First-principles data

Crystal	Space group	Case	Method	Plasma energy in r2SCAN, with any correction for spin-orbit coupling [eV]
Sc3Hf2Pb3	P63/mcm, #193	-	the bands' velocities (r2SCAN, with PBEsol's spin-orbit correction)	2.70
Hf2Ge	I4/mcm, #140	-	the bands' velocities (r2SCAN, with PBEsol's spin-orbit correction)	3.74
CaMgAu	Pnma, #62	-	the bands' velocities (r2SCAN, with PBEsol's spin-orbit correction)	4.05
Hf2Ag	I4/mmm, #139	-	the bands' velocities (r2SCAN, with PBEsol's spin-orbit correction)	3.51
Ta8Ir	R-3, #148	spin-orbit: if heavy	the bands' velocities (r2SCAN, with PBEsol's spin-orbit correction)	4.87
hexagonal TaB2	-	-	the bands' velocities (r2SCAN, with PBEsol's spin-orbit correction)	9.09
Ni3InSn2	P6/mmm	-	the bands' velocities (r2SCAN, with PBEsol's spin-orbit correction)	4.44
TiTaN	P4/nmm, #129	spin-orbit: if heavy	the bands' velocities (r2SCAN, with PBEsol's spin-orbit correction)	3.34
LaTa2Ir2	I4/mmm, #139	-	the bands' velocities (r2SCAN, with PBEsol's spin-orbit correction)	4.36
ordered HfGe1.5Si0.5	Pmma, #51	-	the bands' velocities (r2SCAN, with PBEsol's spin-orbit correction)	3.90
Re2C	P63/mmc, #194	-	the bands' velocities (r2SCAN, with PBEsol's spin-orbit correction)	6.04
Ta2Si	I4/mcm	-	the bands' velocities (r2SCAN, with PBEsol's spin-orbit correction)	2.92
CaLaPt2P2	P-6m2, #187	spin-orbit: if heavy	the bands' velocities (r2SCAN, with PBEsol's spin-orbit correction)	4.06
PtBe2	Fddd	-	the bands' velocities (r2SCAN, with PBEsol's spin-orbit correction)	3.37
SrAu4Zn6	P-6m2, #187	-	the bands' velocities (r2SCAN, with PBEsol's spin-orbit correction)	5.25
WAlSi	Fdd2, #43	spin-orbit: if heavy	the bands' velocities (r2SCAN, with PBEsol's spin-orbit correction)	3.35